{"formula": "(110) TiAg₂Al surface", "sg": "P4/mmm, tetragonal", "case": "8.4 Å slab", "xc": "DFT (r2SCAN)", "electronic DOS in a window of about ±0.2 eV centered on the Fermi energy [states/eV per atom]": 0.609, "spin polarisation near the Fermi level [%]": 31.09, "maximum local spin moment [Bohr magnetons]": 1.511}